Simulation summary

formula, symmetry, system, theory, calculated band gap [eV]
Al2NP, R3m, at 6 GPa, HSE, 0.33